First-principles data

When tetragonal Bi2 Ga1 In2 P1 (I-4m2) (sheared by +1.2% between the [001] and [110] axes) is calculated with r2SCAN, the nearest-neighbor distance averaged over all atoms is 2.678 Å, the d_min(In–first shell) is 2.626 Å and the maximum first-shell In–neighbour separation r_max is 2.879 Å. We ran r2SCAN+rVV10 on orthorhombic Cd1 Mg1 Se2 (Pmmn) (constrained to the PbMgSe₂ lattice) and found that its nearest-neighbor distance averaged over all atoms is 2.592 Å and its average distance from the Cd site to its 5 nearest neighbors is 3.034 Å. When LN-type zinc metatitanate (sheared by +1.5% between the [0001] and [1-100] axes) is calculated with HSE06, the nearest-neighbor distance averaged over all atoms is 1.885 Å, the d_min(Ti–first shell) is 1.847 Å and the maximum first-shell Ti–neighbour separation r_max is 1.856 Å. We ran r2SCAN on tetragonal Au3 Cd1 (I4/mmm) (constrained to the Au₃In lattice) and found that its nearest-neighbor distance averaged over all atoms is 2.953 Å and its average distance from the Cd site to its 12 nearest neighbors is 2.963 Å. We ran PBEsol on cubic As3 P1 Sn4 (Pm-3m) (remark: doubtful) and found that its nearest-neighbor distance averaged over all atoms is 2.834 Å. We ran r2SCAN+D3(BJ) on monoclinic Ga1 S3 Sb3 Te3 (Pm) (-1.5% axial strain along [010] at fixed cross-section) and found that its nearest-neighbor distance averaged over all atoms is 2.678 Å, its d_min(Te–first shell) is 2.671 Å and its maximum first-shell Te–neighbour separation r_max is 3.469 Å. We ran r2SCAN on monoclinic As1 Nb1 P1 Ta1 (Cm) (sheared by +3% between the [100] and [010] axes) and found that its nearest-neighbor distance averaged over all atoms is 2.546 Å, its d_min(Ta–first shell) is 2.529 Å and its maximum first-shell Ta–neighbour separation r_max is 2.641 Å. We ran HSE06 on orthorhombic N2 O1 Ta1 Y1 (Fmmm) (constrained to the LaTaN₂O lattice) and found that its nearest-neighbor distance averaged over all atoms is 2.137 Å and its average distance from the Y site to its 8 nearest neighbors is 2.648 Å.